Calculated properties

a collision-limit estimate on r²SCAN-D4//PBE0-D3(BJ) run on the gas-phase reaction SiMe3(acac) → SiMe2(acac) + Me, acac: acetylacetonato (remark: not checked against measurements) finished: log10 of an upper bound on the high-pressure rate constant in s⁻¹ at 200 °C = 0.6, log10 of an upper bound on the high-pressure rate constant in s⁻¹ at 300 °C = 3.6, log10 of an upper bound on the high-pressure rate constant in s⁻¹ at 400 °C = 5.7
detailed balance with unit sticking on RPBE//rev-vdW-DF2 run on SiF₂ on Si-terminated h-MoSi₂(101̄1) (remark: the same calculation in rev-vdW-DF2 missed its lab check on binding energies) finished: log10(k_d/s⁻¹) for desorption at 200 °C = 0.2, log10(k_d/s⁻¹) for desorption at 300 °C = 3.1, log10(k_d/s⁻¹) for desorption at 400 °C = 5.1
r2SCAN meta-GGA run on a-InGaZnO (In:Ga:Zn = 1:3:6), Zn atom (bonded to 3 O; to 4 O without the defect; 3.45 Å from the defect) at interstitial H (charge -1; as a hydroxyl; nearest metals Zn at 2.4 Å, Zn at 2.4 Å, In at 2.6 Å, Zn at 2.7 Å and Zn at 2.7 Å) (remark: not checked against measurements; a learned potential made the glass; metals trap two of the electrons, and in HSE06 such forms are almost never as stable as charge +1; without the cell's charged background, about 0.2 eV higher per unit of positive charge; with the core hole its sign may differ) finished: initial-state Zn 1s binding energy relative to the average for zinc in the defect-free film = 0.81 eV, initial-state contribution to the Zn 1s binding energy shift, referenced to the same atom with no defect present = 0.05 eV
r2SCAN meta-GGA run on titanium silicide (TiSi₂) (Cmcm), O bound to the Si vacancy, energetically preferred Si site, 1 Si and 2 Ti in the coordination shell of O finished: d_min(O-Si) = 1.72 angstrom, d_min(O-Ti) = 2.06 angstrom, d(O–V_Si) with the vacancy at the nearest ideal Si site = 0.84 angstrom
PBE0-D3(BJ)//ωB97X-D3(BJ) run on gas-phase dissociation Te(vinyl) → Te + C2H3 (remark: not checked against measurements) finished: ΔE_diss(0 K) = 2.70 eV
rev-vdW-DF2 run on dissociation of adsorbed HCOOH into adsorbed COOH and H on CO-precovered Rh(111) (6.0 CO per nm²), in-plane cell area 1.01 nm² finished: C-H bond length in the transition state (breaking bond) = 1.26 angstrom, abs(ν_imag) at the TS, rigid slab = 146 cm^-1, transition-state net Bader charge of the adsorbate = -0.07 e, ΔE_ZPE‡ for the forward reaction = -0.12 eV
r²SCAN on HSE06 geometries run on HfZrO4 (Pc), Ga on Hf's site, polar orthorhombic phase, Hf and Zr in alternate (001) planes, charge +1, spin 1, about C1 symmetry, nucleus: O with 2 Hf at 2.09 to 2.19 Å, 1 Zr at 2.24 Å and 1 O at 2.26 Å, 5.03 Å from the atom with the most spin (remark: a lower, rearranged state exists) finished: nuclear quadrupole coupling constant of ¹⁷O = -4.84 MHz, spin-up minus spin-down electron count in the atom's Voronoi cell = 0.368 electrons
r²SCAN+rVV10 run on a-GeO₂, reaction Ge-O + HF → Ge-F + H-O of one molecule with one Ge-O bond, at one 1.76 Å bond picked as typical, with the attacked Ge bonded to O at 1.74, O at 1.76, O at 1.76 and O at 1.77 Å, and the leaving O to 2 Ge at an angle of 126° to the bond, at the transition state (remark: a learned potential made the glass; the attacked bond doesn't fully break) finished: magnitude of the imaginary frequency with all other glass atoms fixed = 579 cm^-1, Ge–O distance (attacked atom to leaving atom) = 1.91 angstrom, separation between the Ge under attack and the incoming molecule's F = 2.04 angstrom, F(molecule)–H(transferred) distance = 1.19 angstrom, O(leaving)–H(transferred) distance = 1.21 angstrom
scalar-relativistic CCSD(T) run on neutral K atom interacting with a neutral Lu atom in vacuum, pair energy minus the sum of the isolated-atom energies, lowest state found (remark: not checked against measurements) finished: two-body interaction energy at 1 Å separation = 142.1 eV, two-body interaction energy at 1.1 Å separation = 94.41 eV, two-body interaction energy at 1.2 Å separation = 64.46 eV, two-body interaction energy at 1.3 Å separation = 45.17 eV, two-body interaction energy at 1.4 Å separation = 32.19 eV, two-body interaction energy at 1.5 Å separation = 23.07 eV
GGA-PBEsol run on intermetallic Ni₅Al₃ (Cmmm), random vacancies on the Al sublattice, 17% of Al sites, equivalent to 6.2 per 100 total lattice sites finished: shortest Al–Al distance = 2.67 angstrom, shortest Al–Ni distance = 2.29 angstrom, shortest Ni–Ni distance = 2.31 angstrom
r²SCAN+rVV10 run on Ce-doped polar orthorhombic ZrO₂ (Pca2₁) with Ce on 6.25% of cation sites, (001) film, in-plane biaxial strain +1%, a single quasi-random Zr₃₀Ce₂O₆₄ configuration, best (lowest) unconstrained path found for reversing P in 32 f.u. finished: V_TS per cation = 34.93 Å3, calculated energy band gap (at the transition state) = 2.58 eV
ωB97X-D3(BJ) run on protonolysis intermediate (TaBr₅ + N₂H₄ → Ta(NH₂NH)Br₄ + HBr, gas phase), singlet PES, new Ta–N bond alongside the initial H–N bond, without any other reacting bonds finished: ΔS(298 K, 1 bar) relative to separated reactants = -169.3 J/(mol K), length of the extra bromine-hydrogen bond connecting the two reaction partners = 2.13 angstrom, MBO(Br–H) for the additional bond between reactants 1 and 2 = 0.28, Hirshfeld charge of the first reactant fragment = -0.34 e